WC run on Pd5Au2Ag [Pbam] finished: near-Fermi-level density of states (DOS, window half-width ≈ 0.4 eV) = 1.114 states/eV per atom
DFT-PBEsol run on Zr2TiRuN4 [P21/m] finished: near-Fermi-level density of states (DOS, window half-width ≈ 0.4 eV) = 0.266 states/eV per atom, VRH shear modulus G = 157.5 GPa, Young's modulus E in the Hill approximation = 399.1 GPa, Hill-averaged Poisson ratio = 0.267, longitudinal sound speed in the polycrystalline material = 8.058 km s⁻¹, speed of sound (shear waves, polycrystal) = 4.541 km s⁻¹
SG4 run on Ba3Sr3Ir3Al2Ga [Cm] finished: near-Fermi-level density of states (DOS, window half-width ≈ 0.4 eV) = 0.828 states/eV per atom, mixing enthalpy with respect to R3m BaSrIrGa and R3m BaSrIrAl = -1.109 meV/atom
MS-PBEl run on TaTi3C4 [Cmmm], neutral vacancy on the carbon sublattice (V_{C}) (next to 1 Ta and 5 Ti), 48-atom cell finished: near-Fermi-level density of states (DOS, window half-width ≈ 0.4 eV) = 0.224 states/eV per atom